First-principles data

When CaF2 [Fm-3m] (+2.25% shear strain between [001] and [110]) is calculated with revPBE, the static permittivity is 9.9. As measured, unstrained CaF2 (fluorite, Fm-3m) has a static permittivity of 6.81.
When In2Sb2Se3Te3 [Imm2] (-2% uniaxial strain along [001]) is calculated with PBEsol, the volume is 27.3 Å³/atom.
We ran LDA on Ni8PI [P-4] (remark: doubtful) and found that its density of states within about 0.2 eV of the Fermi level is 0.774 states/eV per atom.
When IrPt2NiSi4 [Pm] (+3% biaxial strain in the (100) plane, other dimensions held) is calculated with PBE, the calculated band gap is 0.00 eV.
We ran HSE06 on SmOCl [P4/nmm] (+0.8% biaxial strain in the (110) plane) and found that its net moment is 1.67 μB/atom.
When Pt2Hg3Sn [R3m] is calculated with PBE, the calculated band gap is 0.00 eV.
We ran PBEsol on B1 PbSe (at 1.5 GPa) and found that its melting point is 1384 K. Experiment gives PbSe (rocksalt, Fm-3m) at ambient pressure a melting point of 1062 °C.
We ran PET-OMat-S (machine-learned potential) on NbZrV2Si4 [Pmm2] (remark: without LO-TO splitting) and found that its top optical phonon is 405 cm-1.